DFT results

According to PBE+D3(BJ), NbS2ScSe2 (P3m1, No. 156) has an a-axis lattice constant of 3.447 Å, a lattice parameter c of 11.78 Å, a volumetric mass density of 4.933 g/cm³ and a mean nearest-neighbor separation of 2.542 Å.